HISS predicts that an Al vacancy near the interface of Al2O3 on Al0.25Ga0.75N(0001) (4.1 Å into the Al0.25Ga0.75N from interface 2, the N face, (000-1), of Al0.25Ga0.75N against Al2O3, at a site bonded to 4 N) (remark: one site in one model; the defect moves or rebonds away from this site; a broken-symmetry spin state; the same calculation in HSE06 missed its lab check) has a Hubbard U of the defect level, U_eff, with q = +2 as the middle charge state of -0.62 eV and a Hubbard U of the defect level, U_eff, with q = +1 as the middle charge state of 0.68 eV.
r2SCAN meta-GGA predicts that Ti substituting for W in amorphous Ta40W35Si25 (avg. over sites) (remark: a learned potential made the glass) has a Bader partial charge of titanium of 1.14 e, a Bader atomic volume of Ti of 10.3 Å³, a Ti magmom of 0 μ_B and a d_NN of Ti of 2.46 Å.
DD-PBE0 on r2SCAN geometries gives interstitial Ge in amorphous Ta3N5 (+2 charge state, Fermi level at the middle of the gap, averaged over supercells using the most stable site in each) (remark: not checked against measurements; a learned potential made the glass; charge or spin leaves the guest in some cells) an insertion energy relative to an isolated Ge atom of -4.48 eV.
TASK gives an O interstitial near the Al2SiO5/GaN(0001) interface (5.4 Å into the GaN from interface 2, the N face, (000-1), of GaN against Al2SiO5, bonded to 4 Ga at charge +2, bonded to 3 Ga at charge -2) (remark: one site in one model; the same calculation in HSE06 missed its lab check) a Hubbard U of the defect level, U_eff, with q = -1 as the middle charge state of -1.22 eV.
TASK gives gallium interstitial close to the amorphous HfO2/amorphous InGaZn4O7 interface (d = 0.1 Å from interface 2 into a-HfO2, bonding: 5 O (q = +3), 5 O (q = +1)) (remark: one site in one model; the same calculation in HSE06 missed its lab check) a Hubbard U of the defect level, U_eff, with q = +2 as the middle charge state of -2.17 eV.
HSE06 hybrid DFT gives Ca on Ga's site next to Ca on Ga's site in wurtzite GaN (P63mc) (charge -1, spin 1/2, about Cs symmetry, nucleus: Ga with 4 N at 1.93 to 1.95 Å, 4.66 Å from the atom with the most spin, mean of 2 alike) a ⁶⁹Ga quadrupole coupling constant of -4.02 MHz, an EFG asymmetry (V_xx − V_yy)/V_zz of 0.54, a spin-up minus spin-down electron count in the atom's Voronoi cell of 0.002 electrons, an integrated p spin density inside the atomic PAW sphere of 0.003 electrons and a d-orbital spin population in the atom's PAW sphere of 0.001 electrons.
r2SCAN meta-GGA predicts that trigonal Si3N4 (P31c) (α-Si3N4 structure type, shear on the (0001) plane along [-12-10], all other stress components relaxed) (remark: the indices depend on the axes' setting, which may be turned 180° about c from the usual one) has an energy increase ΔE relative to the unsheared crystal at 21% shear strain of 190.6 meV atom⁻¹, an energy increase ΔE relative to the unsheared crystal at 24.5% shear strain of 257.0 meV atom⁻¹, an energy increase ΔE relative to the unsheared crystal at 28% shear strain of 332.2 meV atom⁻¹, an energy increase ΔE relative to the unsheared crystal at 29.8% shear strain of 372.6 meV atom⁻¹ and an energy increase ΔE relative to the unsheared crystal at 30.6% shear strain of 392.2 meV atom⁻¹.
rev-vdW-DF2 predicts that the reaction Si2H6* → 2 SiH3* on Mo(321) precovered with 6.3 Br per nm² (1.11 nm² cell) (remark: this method missed its lab check on clean surfaces' barriers; the barrier may be far too high, as the path may not begin at the reactant's lowest pose; the layer rearranges into a higher form than its reference, and a lower one may exist; only an estimate, as no saddle converged) has a transition-state energy referenced to the vapour-phase reactant of -0.28 eV.
HSE06 on r2SCAN+rVV10 geometries gives Mg,Mo co-doped antipolar orthorhombic Pbca ZrO2 with 6.25% Mg and 6.25% Mo on the cation sites (no applied stress, one SQS realization with cell contents Zr28Mg2Mo2O64) (remark: not checked against measurements) a theoretical E_gap (counting any defect levels) of 3.29 eV.
DFT (PBEsol) predicts that the band of the O-H stretch of hydrogen-bonded OH bonded to Hf and Si (mixed with the O-H stretch of hydrogen-bonded OH bonded to Si; one mode per cell) at the reacting site after the step O-HfI3* + H2O → O-HfI2(OH)* + HI (earlier: HfI4 binds at O-H and loses I as HI) on α-cristobalite SiO2(101) surface with 4.9 single silanol groups per nm² (1.6 nm² per periodic cell) (remark: the product may have lower forms) has a mean bond distance of the stretching bonds of 1.011 Å.
DFT (PBEsol) predicts that Cl diffusion along the coincidence interface of Cu(111) with O-terminated α-quartz SiO2(0001) (4:1 coincidence cell, rotation angle 0°, SiO2 strained by 2.8% and 2.8%) (remark: the same calculation in r2SCAN missed its lab check; an idealized interface; may depend on the cell's width) has an activation energy difference relative to bulk diffusion, along the easiest direction of 0.07 eV and a ΔQ + E_seg for the direction of lowest activation energy, with ΔQ = Q_gb − Q_bulk of -1.99 eV.
optB86b-vdW on r2SCAN geometries gives gallium diffusion via vacancies in hexagonal NbN (P-6m2) (occupying the N lattice site, associated with a missing N atom) (remark: not checked against measurements; activation energies built on it missed their lab check) an activation energy for migration within the (001) plane of 3.17 eV, an upper bound on the barrier to 3D long-range migration, E_m of 5.55 eV and a maximum saddle-point energy of the dopant-moving jumps, with the lowest dopant–vacancy pair as zero of 1.73 eV.
r2SCAN ΔSCF on r2SCAN+rVV10 geometries predicts that a Ti atom (in Cl3Ti; bonded to 3 Cl, and to 3 O of the surface) of the adsorbed product of the step TiCl4 → TiCl3* + Cl* on TiO2(110) (rutile, clean surface) (adsorbate coverage of 0.87 per nm²) (remark: its lab check passed, but had no case like this; the product may have lower forms; less sure for a transition metal in a compound) has an E_B(Ti 2p3/2) − E_B(substrate Ti 2p3/2) of -0.17 eV, an initial-state term of ΔE_B(Ti 2p3/2) relative to the substrate line of -0.15 eV and a final-state component of the Ti 2p3/2 CLS (referenced to the substrate line) of -0.02 eV.
r2SCAN+rVV10 predicts that a substrate-free Hf0.5Zr0.5O2 film 6 cation layers thick, cut parallel to the (001) plane of the antipolar Pbca crystal (10.0 × 5.2 × 5.1 Å indexing cell, Hf,Zr alternating planes, bare, 2 La_Hf with 1 V_O per 53 Å² cell, dopants in the sub-surface cation layer) (remark: not checked against measurements) has a dopant-induced mean bond-vector change of cation layer 1 (layers counted from the face near the dopants) of 0.96 Å, a dopant-induced mean bond-vector change of cation layer 2 (layers counted from the face near the dopants) of 0.97 Å, a dopant-induced mean bond-vector change of cation layer 3 (layers counted from the face near the dopants) of 0.36 Å, a dopant-induced mean bond-vector change of cation layer 4 (layers counted from the face near the dopants) of 0.05 Å, a dopant-induced mean bond-vector change of cation layer 5 (layers counted from the face near the dopants) of 0.02 Å and a dopant-induced mean bond-vector change of cation layer 6 (layers counted from the face near the dopants) of 0.01 Å.
RPBE//rev-vdW-DF2 gives the reaction HfCpCl* → Hf(Cp)* + Cl* on Hf/N-terminated HfN(100) an E_a from the adsorbed reactant of 0.82 eV.
harmonic transition-state theory on r2SCAN+rVV10//rev-vdW-DF2 predicts that the reaction Ni(CH2CHCH2)(Cp)* → Ni(CH2CHCH2)* + (Cp)* on Al/Ni-terminated NiAl(110) precovered with 12.8 Al per nm² (slab cell with a surface area of 0.94 nm²) (remark: the same calculation in rev-vdW-DF2 missed its lab check on clean surfaces' barriers; the surface itself rearranges; the barrier may be far too high, as the path may not begin at the reactant's lowest pose; the saddle has no imaginary mode on a rigid slab; DFT didn't follow the whole path) has a decadic logarithm of the forward rate coefficient in s⁻¹ at 200 °C of -0.5, a decadic logarithm of the forward rate coefficient in s⁻¹ at 300 °C of 1.7, a decadic logarithm of the forward rate coefficient in s⁻¹ at 400 °C of 3.2 and a log10 of the site-normalized backward rate constant in s⁻¹ at unit coverages, 300 °C of -9.1.